DFT results

KO₈PrS₂ (P1̄), at a temperature of 300 K | r2SCAN meta-GGA | lattice thermal conductivity (a): 1.2 W/(m K) | lattice thermal conductivity (b): 1.4 W/(m K) | lattice thermal conductivity (c): 0.98 W/(m K)
CaCs₄F₁₂Mg₃ (R3̄m), at a temperature of 600 K | r2SCAN meta-GGA | lattice thermal conductivity (a): 0.96 W/(m K) | lattice thermal conductivity (b): 0.96 W/(m K) | lattice thermal conductivity (c): 1.5 W/(m K)
Bi₂HfNi₄Sb₂Zr₂ (I4̄2m) | r2SCAN meta-GGA | mean on site force constant (Hf): 187 N/m | mean on site force constant (Zr): 182 N/m | mean on site force constant (Ni): 135 N/m | mean on site force constant (Bi): 172 N/m | mean on site force constant (Sb): 153 N/m
C₃Y₄ (I4̄3d), n-type conduction | HSE06 + SOC | highest power factor over relaxation time (300 K): 7.0 ×10¹⁰ W/(m K² s) | highest power factor over relaxation time (600 K): 18 ×10¹⁰ W/(m K² s) | highest power factor over relaxation time (900 K): 31 ×10¹⁰ W/(m K² s)
inverse spinel NiFe2O4 (Imma), at 600 K | r²SCAN+U | frequency below which heat is carried in 100 nm grains (50%): 102 cm-1 | frequency below which heat is carried in 100 nm grains (90%): 265 cm-1
AgBiCl₂S (Cmcm), hole carriers | HSE06 + SOC | Seebeck coefficient at 300 K (doping 1e+18 per cm³): 535 μV/K | Seebeck coefficient at 300 K (doping 1e+19 per cm³): 340 μV/K | Seebeck coefficient at 300 K (doping 1e+20 per cm³): 176 μV/K | Seebeck coefficient at 300 K (doping 1e+21 per cm³): 87 μV/K
BiCa₂MgN (P4/mmm) | r2SCAN meta-GGA (remark: without LO-TO splitting) | highest zone-center phonon frequency: 409 cm-1
Mg2RhAu (P4/mmm) | r2SCAN meta-GGA | phonon-limited resistivity at 300 K: 6.0 μΩ cm